DFT (PBEsol) predicts that P substituting for O in BeO (P42/mnm) (1 in 16) has a net spin moment of the cell of 1 μB and a largest spin moment on one atom of 0.292 μB.
HSEsol predicts that the (100) surface of VNi2Ga (No. 139) (5.9-Å-thick slab) (remark: doubtful: it includes the strain energy of another functional's geometry) has a surface energy of 2.4 J/m².
r2SCAN meta-GGA predicts that the (110) surface of VMn2Co (Fm-3m) (4.0 Å film) (remark: doubtful) has a net magnetic moment of 1.5 μB per atom.
rVV10 predicts that a neutral Cu interstitial in BaSe2O5 (No. 15) (32 atoms/cell) has a net spin moment of the cell of 1 μB and a largest spin moment on one atom of 0.177 μB.
SevenNet-l3i5 (machine-learned potential) gives BaSrZn6In (No. 156) (remark: doubtful: the cell and its end members may not have kept one structure) an energy of mixing from Sr2Zn6In and Ba2Zn6In in the P-3m1 structure of 4.467 meV/atom.
HSE06 hybrid DFT predicts that a neutral Y-on-In antisite (site 2 of 3) in Y6In5Ga (No. 12) (36-atom supercell, referenced to the pure elements) (remark: doubtful: it includes the strain energy of another functional's geometry) has a formation energy of 0.9 eV.
HSEsol predicts that the (110) surface of CrGeO4 (I41md) (4.4 Å film) has a net magnetic moment of 0.3 μB per atom.
HSE06 hybrid DFT gives the (001) surface of Ta2WO6 (No. 136) (8.5-Å-thick slab) a density of states within about 0.2 eV of the Fermi level of 0.435 states/eV per atom.
WC gives a neutral In-on-Cu antisite (site 3 of 3) in MgCu9In2 (No. 12) (36-atom supercell, referenced to the pure elements) (remark: doubtful: it includes the strain energy of another functional's geometry) a formation energy of 0.5 eV.
r2SCAN meta-GGA gives Ti6Fe2Co3Ir (No. 107) (remark: doubtful) a density of states within about 0.4 eV of the Fermi level of 0.558 states/eV per atom, a spin polarisation near the Fermi level of 50.92 % and a largest spin moment on one atom of 1.571 μB.
PET-OMat-S (machine-learned potential) gives Mg2LaCo9 (No. 166) (remark: doubtful: the cell is unstable against strain in DFT) a shear modulus (Hill average) of 39.62 GPa, a Young's modulus (Hill average) of 106.2 GPa, an elastic constant C11 of 153.2 GPa, an elastic constant C12 of 92.96 GPa, an elastic constant C13 of 75.48 GPa and an elastic constant C33 of 204.0 GPa.
HSE06 hybrid DFT predicts that Na substituting for Ta in A15 Ta3Au (Pm-3n) (1 in 24) has a density of states within about 0.4 eV of the Fermi level of 0.758 states/eV per atom.
BEEF-vdW predicts that the (100) surface of Y4ZnGa3 (No. 44) (9.9-Å-thick slab) has a density of states within about 0.2 eV of the Fermi level of 1.097 states/eV per atom.
mBEEF predicts that a neutral Sb-on-Ti antisite (13-fold site) in Ti6VSb2 (P-62m) (27-atom cell, from the pure elements) (remark: doubtful: it includes the strain energy of another functional's geometry) has a formation energy of 1.3 eV.
r2SCAN meta-GGA gives a neutral Co-on-Y antisite in Y2Co2Zn (P4/mbm) (30-atom cell) a density of states within about 0.4 eV of the Fermi level of 0.774 states/eV per atom, a spin polarisation near the Fermi level of -35.41 %, a net spin moment of the cell of 13.29 μB and a largest spin moment on one atom of 1.986 μB.
DFT (PBEsol) gives Al2SiS (No. 122) (remark: without LO-TO splitting) a highest zone-center phonon frequency of 465 cm⁻¹.